the reaction Cu(hfac)2* → Cu(CF3C(O)CC(CF3)O)(hfac)* + H* on Al-terminated θ-CuAl2(001), hfac: hexafluoroacetylacetonate | optB88-vdW//rev-vdW-DF2 (remark: the same calculation in rev-vdW-DF2 missed its lab check; the surface itself rearranges; it probably has a faster way to split) | forward activation barrier from the adsorbed reactant 2.13 eV | apparent activation energy relative to the gas-phase reactant -4.46 eV
surface reaction AlH(CH3)F_ads → AlHF_ads + CH3_ads on RuAl(100), Al termination | r²SCAN+rVV10//rev-vdW-DF2 (remark: the same calculation in rev-vdW-DF2 missed its lab check) | forward activation barrier from the adsorbed reactant 1.60 eV | apparent activation energy relative to the gas-phase reactant -1.04 eV
free pair of neutral sodium and sulfur atoms, lowest-lying state found, rV(r)/(Z_1Z_2) in atomic units | scalar-relativistic r²SCAN (remark: not checked against measurements) | screening function at r = 0.4 Å 0.134 | screening function at r = 0.45 Å 0.116 | screening function at r = 0.5 Å 0.0992 | screening function at r = 0.6 Å 0.0671 | screening function at r = 0.7 Å 0.0453 | screening function at r = 0.8 Å 0.0313
beta-Si3N4 (P63/m), S on N's site, in its lowest form at each charge | HSE (remark: not checked against measurements) | relaxation volume of the defect with charge +1, electron chemical potential at the VBM 11.6 Å^3 | defect relaxation volume in charge state +1 at E_F = E_CBM 13.8 Å^3 | biaxial strain coefficient of the formation energy ((001) plane, tensile strain positive) in charge state +1, Fermi energy at the valence-band maximum -409 meV/% | strain coefficient of the formation energy for uniaxial stress along [100], tension positive, charge state q = +1, E_F = VBM -118 meV/%